When olivine-type Mg2SiS4 is calculated with DFT (r2SCAN), the volume is 19.9 Å³/atom.